Computed values

| Compound | Space group | Functional | Result |
|---|---|---|---|
| F8 Mn1 Na2 Ti1 | #65 | r2SCAN+U | 3d orbital population per Mn atom (occupied states) 5.1; DOS-weighted average of E − E_VBM over occupied Mn 3d states -2.44 eV; 3d orbital population per Ti atom (occupied states) 1.7; DOS-weighted average of E − E_VBM over occupied Ti 3d states -6.18 eV; 2p orbital population per F atom (occupied states) 5.6; DOS-weighted average of E − E_VBM over occupied F 2p states -4.66 eV |
| Fe1 Mg1 O6 Pb2 | #146 | r2SCAN+U | 6s orbital population per Pb atom (occupied states) 1.2; mean energy of the filled lead 6s states measured from the Fermi level -7.54 eV; 6p orbital population per Pb atom (occupied states) 0.9; mean energy of the filled lead 6p states measured from the Fermi level -4.40 eV; 3d orbital population per Fe atom (occupied states) 5.6; mean energy of the filled iron 3d states measured from the Fermi level -6.42 eV |
| Ag2 Mg7 Zn2 | #44 | DFT-r2SCAN | 4d orbital population per Ag atom (occupied states) 9.9; mean energy of the filled silver 4d states measured from the Fermi level -5.46 eV; 3d orbital population per Zn atom (occupied states) 10; mean energy of the filled zinc 3d states measured from the Fermi level -7.55 eV |
| B4 Mo2 Nb1 Ta1 | #38 | DFT-r2SCAN | 5d orbital population per Ta atom (occupied states) 3.9; mean energy of the filled tantalum 5d states measured from the Fermi level -3.82 eV; 4d orbital population per Nb atom (occupied states) 4.1; mean energy of the filled niobium 4d states measured from the Fermi level -3.68 eV; 4d orbital population per Mo atom (occupied states) 5.1; mean energy of the filled molybdenum 4d states measured from the Fermi level -3.58 eV |
| Mn1 Rh4 Sn1 Zn2 | #123 | DFT-r2SCAN | 5s orbital population per Sn atom (occupied states) 1.3; mean energy of the filled tin 5s states measured from the Fermi level -8.65 eV; 5p orbital population per Sn atom (occupied states) 2.8; mean energy of the filled tin 5p states measured from the Fermi level -4.42 eV |
| Cl3 Ge1 Tl1 | #11 | r2SCAN+rVV10 | 3p orbital population per Cl atom (occupied states) 5.4; DOS-weighted average of E − E_VBM over occupied Cl 3p states -2.39 eV |
| Al1 Ga10 Hf4 Zn1 | #99 | DFT-r2SCAN | 4p orbital population per Ga atom (occupied states) 2.1; mean energy of the filled gallium 4p states measured from the Fermi level -4.05 eV; 3p orbital population per Al atom (occupied states) 1.9; mean energy of the filled aluminum 3p states measured from the Fermi level -4.42 eV |
| Fe2 I8 Tl1 | #12 | r2SCAN+U+rVV10 | 6s orbital population per Tl atom (occupied states) 1.6; DOS-weighted average of E − E_VBM over occupied Tl 6s states -5.01 eV; 6p orbital population per Tl atom (occupied states) 1.4; 3d orbital population per Fe atom (occupied states) 6.1; DOS-weighted average of E − E_VBM over occupied Fe 3d states -5.76 eV; 5p orbital population per I atom (occupied states) 5.3 |
| ScRu3Sn2 | P-3m1 | DFT-r2SCAN | 5p orbital population per Sn atom (occupied states) 2.6; mean energy of the filled tin 5p states measured from the Fermi level -3.78 eV |
| BaPb3Br4F4 | P4mm | DFT-r2SCAN | 4p orbital population per Br atom (occupied states) 5.5; DOS-weighted average of E − E_VBM over occupied Br 4p states -1.04 eV; 2p orbital population per F atom (occupied states) 5.7; DOS-weighted average of E − E_VBM over occupied F 2p states -3.35 eV |
| Ba1 Ge1 Te2 | #15 | r2SCAN+rVV10 | 5p orbital population per Ba atom (occupied states) 6.0; DOS-weighted average of E − E_VBM over occupied Ba 5p states -13.04 eV; 4s orbital population per Ge atom (occupied states) 1.9; DOS-weighted average of E − E_VBM over occupied Ge 4s states -6.73 eV; 4p orbital population per Ge atom (occupied states) 2.1; 5s orbital population per Te atom (occupied states) 1.8 |
| As1 Ba2 Fe4 P3 | #38 | DFT-r2SCAN | 4p orbital population per As atom (occupied states) 4.4; mean energy of the filled arsenic 4p states measured from the Fermi level -3.37 eV; 3p orbital population per P atom (occupied states) 4.3; mean energy of the filled phosphorus 3p states measured from the Fermi level -3.61 eV |
| (SBr3)(AsF6) | P21/c | r2SCAN+rVV10 | 4p orbital population per Br atom (occupied states) 4.8; DOS-weighted average of E − E_VBM over occupied Br 4p states -1.45 eV; 2p orbital population per F atom (occupied states) 5.6; DOS-weighted average of E − E_VBM over occupied F 2p states -3.19 eV |
| Cr2Rh8Pt | C2/m | DFT-r2SCAN | 3d orbital population per Cr atom (occupied states) 4.9; mean energy of the filled chromium 3d states measured from the Fermi level -2.20 eV; 4d orbital population per Rh atom (occupied states) 8.2; mean energy of the filled rhodium 4d states measured from the Fermi level -3.00 eV; 5d orbital population per Pt atom (occupied states) 8.8; mean energy of the filled platinum 5d states measured from the Fermi level -3.85 eV |
| In2 Ir1 Mg8 | #71 | DFT-r2SCAN | 5d orbital population per Ir atom (occupied states) 8.8; mean energy of the filled iridium 5d states measured from the Fermi level -2.27 eV; 5s orbital population per In atom (occupied states) 1.7; mean energy of the filled indium 5s states measured from the Fermi level -5.77 eV; 5p orbital population per In atom (occupied states) 3.8; mean energy of the filled indium 5p states measured from the Fermi level -2.35 eV |
| Co3 Ga1 Zr2 | #194 | DFT-r2SCAN | 4d orbital population per Zr atom (occupied states) 3.2; mean energy of the filled zirconium 4d states measured from the Fermi level -2.33 eV; 3d orbital population per Co atom (occupied states) 7.7; mean energy of the filled cobalt 3d states measured from the Fermi level -2.64 eV; 4s orbital population per Ga atom (occupied states) 1.2; mean energy of the filled gallium 4s states measured from the Fermi level -7.38 eV |
| Li3 Nb4 O12 V1 | #1 | r2SCAN+U | 4d orbital population per Nb atom (occupied states) 2.6; mean energy of the filled niobium 4d states measured from the Fermi level -6.79 eV; 3d orbital population per V atom (occupied states) 3.4; mean energy of the filled vanadium 3d states measured from the Fermi level -2.31 eV; 2p orbital population per O atom (occupied states) 4.9; mean energy of the filled oxygen 2p states measured from the Fermi level -5.75 eV |
| C13H12ClN3O3S | #2 | r2SCAN+rVV10 | 2p orbital population per C atom (occupied states) 2.7; DOS-weighted average of E − E_VBM over occupied C 2p states -4.99 eV; 1s orbital population per H atom (occupied states) 0.6; DOS-weighted average of E − E_VBM over occupied H 1s states -5.90 eV; 2p orbital population per O atom (occupied states) 4.7; DOS-weighted average of E − E_VBM over occupied O 2p states -3.60 eV |
| C2H4N4O3S | #14 | r2SCAN+rVV10 | 2p orbital population per C atom (occupied states) 2.4; DOS-weighted average of E − E_VBM over occupied C 2p states -5.79 eV; 1s orbital population per H atom (occupied states) 0.5; DOS-weighted average of E − E_VBM over occupied H 1s states -7.99 eV; 2p orbital population per O atom (occupied states) 4.5; DOS-weighted average of E − E_VBM over occupied O 2p states -3.23 eV |
| Ag1 C2 La2 | #15 | DFT-r2SCAN | 5d orbital population per La atom (occupied states) 2.0; mean energy of the filled lanthanum 5d states measured from the Fermi level -2.51 eV; 4f orbital population per La atom (occupied states) 0.2; mean energy of the filled lanthanum 4f states measured from the Fermi level -2.33 eV; 4d orbital population per Ag atom (occupied states) 9.8; mean energy of the filled silver 4d states measured from the Fermi level -4.91 eV |
| Mg3Au6In | P21/m | DFT-r2SCAN | 5d orbital population per Au atom (occupied states) 9.8; mean energy of the filled gold 5d states measured from the Fermi level -4.87 eV; 5s orbital population per In atom (occupied states) 1.4; mean energy of the filled indium 5s states measured from the Fermi level -6.04 eV; 5p orbital population per In atom (occupied states) 2.7; mean energy of the filled indium 5p states measured from the Fermi level -3.95 eV |
| C8H7O2RbTe | #14 | r2SCAN+rVV10 | 4p orbital population per Rb atom (occupied states) 6.0; DOS-weighted average of E − E_VBM over occupied Rb 4p states -10.82 eV; 1s orbital population per H atom (occupied states) 0.7; DOS-weighted average of E − E_VBM over occupied H 1s states -6.43 eV; 2p orbital population per C atom (occupied states) 2.7; DOS-weighted average of E − E_VBM over occupied C 2p states -5.83 eV |
| Eu3 N7 P3 | #13 | DFT-r2SCAN | 5d orbital population per Eu atom (occupied states) 1.0; DOS-weighted average of E − E_VBM over occupied Eu 5d states -5.02 eV; 4f orbital population per Eu atom (occupied states) 6.9; DOS-weighted average of E − E_VBM over occupied Eu 4f states -0.28 eV; 3p orbital population per P atom (occupied states) 1.2; DOS-weighted average of E − E_VBM over occupied P 3p states -8.82 eV |
| La3 S7 Sc2 | #12 | DFT-r2SCAN | 5d orbital population per La atom (occupied states) 1.8; 4f orbital population per La atom (occupied states) 0.2; mean energy of the filled lanthanum 4f states measured from the Fermi level -3.29 eV; 3d orbital population per Sc atom (occupied states) 1.6; 3p orbital population per S atom (occupied states) 4.7; mean energy of the filled sulfur 3p states measured from the Fermi level -4.06 eV |